Calculated properties

Task: estimate the HISS result for the yttrium–hydrogen complex (Y_{Hf}–H_{i}) in monoclinic HfO2 (P2_1/c) (net spin 0 μB at charge 0 and 1 μB at charge -1) (remark: one charge is never the lowest (negative U); from an extrapolated curve; such values missed their lab check).
Answer: E(q = -1, Req of q = 0) − E(q = -1, Req of q = -1) 0.93 eV and HR factor, q = -1, starting at the q = 0 geometry 24

Task: estimate the r2SCAN result for interstitial N in wurtzite AlN (P63mc) (net spin 1 μB at charge -2 and 0 μB at charge -3) (remark: one charge is never the lowest (negative U); such values missed their lab check).
Answer: E(q = -2, Req of q = -3) − E(q = -2, Req of q = -2) 1.31 eV, HR factor, q = -2, starting at the q = -3 geometry 24, effective harmonic phonon energy of the q = -2 potential energy curve in the -2/-3 configuration coordinate diagram 50 meV, E(q = -3, Req of q = -2) − E(q = -3, Req of q = -3) 1.70 eV, HR factor, q = -3, starting at the q = -2 geometry 26 and effective harmonic phonon energy of the q = -3 potential energy curve in the -2/-3 configuration coordinate diagram 63 meV

Task: estimate the r2SCAN result for the sulfur–hydrogen complex (S_{O}–H_{i}) in α-quartz SiO2 (P3_221) (net spin 0 μB at charge +1 and 1 μB at charge 0, in a metastable form at charge 0) (remark: one charge is never the lowest (negative U); from an extrapolated curve; such values missed their lab check).
Answer: E(q = 0, Req of q = +1) − E(q = 0, Req of q = 0) 2.14 eV

Q: What does HISS give for the germanium–magnesium complex (Ge_{Si}–Mg_{Si}) in 4H-SiC (on the hexagonal site of Si and the quasi-cubic site of Si, net spin 2 μB at charge 0 and 1 μB at charge -1) (remark: the pair isn't bound at some charges; such values missed their lab check)?
A: The E(q = 0, Req of q = -1) − E(q = 0, Req of q = 0) is 0.41 eV, the HR factor, q = 0, starting at the q = -1 geometry is 5.7, the effective harmonic phonon energy of the q = 0 potential energy curve in the 0/-1 configuration coordinate diagram is 64 meV, the E(q = -1, Req of q = 0) − E(q = -1, Req of q = -1) is 0.46 eV, the HR factor, q = -1, starting at the q = 0 geometry is 6.0 and the effective harmonic phonon energy of the q = -1 potential energy curve in the 0/-1 configuration coordinate diagram is 69 meV.

Task: estimate the HISS result for a substitutional sulfur impurity at the oxygen site in ordered Hf0.5Zr0.5O2 (Pc) (on the O site with 2 Hf + 2 Zr neighbours at a mean 2.19 Å, net spin 0 μB at charge +6 and 1 μB at charge +5) (remark: it has rearranged away from the named sites; one charge is never the lowest (negative U); an unsure charge correction; a lower structure may be missing; such values missed their lab check).
Answer: E(q = +6, Req of q = +5) − E(q = +6, Req of q = +6) 2.90 eV, HR factor, q = +6, starting at the q = +5 geometry 47, effective harmonic phonon energy of the q = +6 potential energy curve in the +6/+5 configuration coordinate diagram 61 meV, E(q = +5, Req of q = +6) − E(q = +5, Req of q = +5) 1.66 eV, HR factor, q = +5, starting at the q = +6 geometry 50 and effective harmonic phonon energy of the q = +5 potential energy curve in the +6/+5 configuration coordinate diagram 30 meV

Task: estimate the DD-r2SCAN result for platinum at an interstitial site in sapphire (Al2O3) (net spin 1 μB at charge +1 and 0 μB at charge 0) (remark: such values missed their lab check).
Answer: E(q = +1, Req of q = 0) − E(q = +1, Req of q = +1) 2.06 eV and E(q = 0, Req of q = +1) − E(q = 0, Req of q = 0) 2.15 eV

Q: What does DD-r2SCAN give for a substitutional chromium impurity at the silicon site in sinoite (Si2N2O) (net spin 1 μB at charge +1 and 2 μB at charge 0) (remark: such values missed their lab check)?
A: The E(q = +1, Req of q = 0) − E(q = +1, Req of q = +1) is 0.78 eV, the HR factor, q = +1, starting at the q = 0 geometry is 11, the effective harmonic phonon energy of the q = +1 potential energy curve in the +1/0 configuration coordinate diagram is 62 meV, the E(q = 0, Req of q = +1) − E(q = 0, Req of q = 0) is 0.89 eV, the HR factor, q = 0, starting at the q = +1 geometry is 12 and the effective harmonic phonon energy of the q = 0 potential energy curve in the +1/0 configuration coordinate diagram is 65 meV.

Task: estimate the r2SCAN result for N on Si's site next to interstitial C in diamond cubic Si (Fd-3m) (net spin 0 μB at charge +1 and 1 μB at charge 0) (remark: such values missed their lab check).
Answer: E(q = +1, Req of q = 0) − E(q = +1, Req of q = +1) 0.21 eV, HR factor, q = +1, starting at the q = 0 geometry 8.6, effective harmonic phonon energy of the q = +1 potential energy curve in the +1/0 configuration coordinate diagram 24 meV, E(q = 0, Req of q = +1) − E(q = 0, Req of q = 0) 0.16 eV, HR factor, q = 0, starting at the q = +1 geometry 5.3 and effective harmonic phonon energy of the q = 0 potential energy curve in the +1/0 configuration coordinate diagram 29 meV